Computed values

| Compound | Space group | Case | Theory | Remark | Result |
|---|---|---|---|---|---|
| GePbSe₄Sn₂ | - | nanosheet | SCAN | doubtful: it includes the strain energy of another functional's geometry | formation energy -0.30 eV/atom |
| orthorhombic HfN₅NbTi₂Zr | Imm2 | - | DFT (PBEsol) | - | volume 10.5 Å³/atom |
| Al₂InN₃ | - | slab model of the (112̄0) surface, around 10 Å in thickness, indices relative to the ordered structure's axes, outermost In exchanged for Ga | DFT (r2SCAN) | - | electron affinity 3.84 eV |
| orthorhombic ordered Sn₀.₅Si₀.₅O₂ | C222₁ | - | DFT (r2SCAN) | - | mean electron effective mass 0.54 m_e |